Q: What does r2SCAN+rVV10 give for Hf(NEtMe)4 adsorbed on hydroxylated rutile SnO2(110), with 4.7 terminal OH and 4.7 bridging OH per nm² (coverage 0.58 per nm², reacted: HfC12H33N4 (with H from the surface, on O)) (remark: not checked against measurements; depends on the slab's thickness; other products may be lower)?
A: The energy change on reactive adsorption of the gas-phase molecule (negative if exothermic) is -2.27 eV.